Compound, Case, Theory, Remark, Electric quadrupole coupling constant C_Q of the O-17 nucleus [MHz], Quadrupole asymmetry parameter η
amorphous InGaZnO4 (cooled at 3 K/ps), "O atom (bonded to 1 In and 2 Ga; 2.63 Å from the defect) at an O vacancy holding two H (charge 0; as two H on metals; the missing O was bonded to 2 In and 1 Ga; nearest metals Ga at 1.9 Å, In at 2.0 Å, In at 2.5 Å, Zn at 3.1 Å and Ga at 3.4 Å)", r²SCAN, such values missed their lab check; a learned potential made the glass, 5.37, 0.49